Compound; Symmetry; Method; Remark; Heat of formation [eV atom⁻¹]
tetragonal Ga3B2As5; No. 119; PBEsol; -; 0.0
Ga3Al4Sb7; R3m; OFR2; doubtful: it includes the strain energy of another functional's geometry; -0.2
orthorhombic Cd5MgS4Te2; No. 25; PBEsol; -; -0.6
triclinic Mg4Sn3GeAs8; No. 1; PBEsol; doubtful: two programs disagree under PBEsol; -0.3
trigonal CdGa2SiO6; No. 164; r²SCAN+D3(BJ); -; -1.9
La3YTeSe3At4; Cm; HSE06+D3(BJ); -; -1.9
monoclinic Cu2HgSiSeS3; No. 8; PET-MAD-S 1.6 (machine-learned potential); -; -0.5
monoclinic K4Au4SeS3; No. 6; r2SCAN; -; -0.9
monoclinic Cu3AlGa2O6; No. 12; MS-PBEl; -; -1.5
triclinic W2Mo2Se7S; No. 1; PET-OMat-S+D3(BJ) (machine-learned potential); -; -0.7
monoclinic Ta2SiGe3; No. 8; HSE06; doubtful: it includes the strain energy of another functional's geometry; -0.3
Pb2Cd2SeTe3; Pm; r²SCAN+rVV10; -; -0.5